DFT results

Task: estimate the r2SCAN with HSE06 band edges result for the ZrNi2Ga/ZnTe(001) contact (remark: this method failed its lab check).
Answer: Ec − EF at the interface 0.77 eV and EF − Ev at the interface 1.19 eV

Task: estimate the r2SCAN+rVV10 with HSE06 band edges result for Im-3m Ta(100) on Cmce Ba5Sb4(100) (remark: this method failed a lab check: a barrier's change between two metals on one substrate).
Answer: Ec − EF at the interface 0.22 eV and EF − Ev at the interface 0.49 eV

Task: estimate the r2SCAN with HSE06 band edges result for a crystalline CdPt electrode on a-HfSiO4, with 2 interfacial O atoms per nm² (remark: a learned potential made the glass; doubtful).
Answer: EF − Ev at the interface 3.61 eV

Q: What does r2SCAN+rVV10 with HSE06 band edges give for the cubic SrN2O6(100)/cubic Si(100) heterojunction?
A: The valence band offset ΔEv (positive if lower in Si) is -4.68 eV and the conduction band offset ΔEc (positive if lower in Si) is -0.01 eV.